DFT results

Compound	Space group	Method	Remark	Highest phonon wavenumber at q = 0 (without LO–TO splitting) [1/cm]
monoclinic ScCu2InO4	C2/m	SevenNet-l3i5 (machine-learned potential)	without LO-TO splitting	652
Bi2TeSe	P3m1	GFN1-xTB (tight binding)	without LO-TO splitting	210
monoclinic ordered Ge0.5Si2.5N4	Pm	r2SCAN meta-GGA	without LO-TO splitting	1060
rhombohedral MgHfO3	R32	DFT (PBE)	without LO-TO splitting	675